Calculated properties

Q: What does spin-polarized r2SCAN+rVV10 on geometries relaxed without spin give for a P4mm PbTiO3(001) ferroelectric capacitor with RuO2-terminated SrRuO3(001) top and bottom electrodes in short circuit (21 cation planes thick, ending in PbO, cubic perovskite SrRuO3 strained to fit the film, abrupt single-domain model) (remark: the same calculation in HSE06 missed its lab check; carriers spilled into the film in r2SCAN+rVV10, so barriers and fields reflect a pinned band edge, not the interface)?
A: The electron barrier height for polarization directed away from the interface is 1.29 eV, the n-type Schottky barrier with polarisation pointing towards the interface is -0.09 eV, the E_F − E_V at the interface that the polarisation points away from is 0.71 eV and the Φ_p (P pointing toward the interface) is 2.09 eV.

Task: estimate the RPBE on r2SCAN+rVV10 geometries result for a shorted capacitor of polar (Pca21) HfO2 (111) between Ir(111) electrodes (6 cation planes thick, fcc Ir strained to fit the film, abrupt single-domain model, polarization counted from cubic fluorite) (remark: the same calculation in HSE06 missed its lab check).
Answer: electron barrier height for polarization directed away from the interface 2.27 eV, n-type Schottky barrier with polarisation pointing towards the interface 2.40 eV, E_F − E_V at the interface that the polarisation points away from 2.26 eV and Φ_p (P pointing toward the interface) 2.13 eV